{"compound": "Mo-Ru compound MoRu3", "space_group": "P-6m2, no. 187", "system": "interstitial Se (Se(i))", "method": "r2SCAN", "excess volume of the cell with one added Se atom over the pristine cell [Å^3]": 23.8, "change in total magnetic moment of the cell on adding one Se atom [μB]": 0.00}
{"compound": "niobium germanide Nb5Ge", "space_group": "Cmmm, no. 65", "system": "interstitial Se (Se(i))", "method": "r2SCAN", "excess volume of the cell with one added Se atom over the pristine cell [Å^3]": 23.5, "change in total magnetic moment of the cell on adding one Se atom [μB]": 0.00}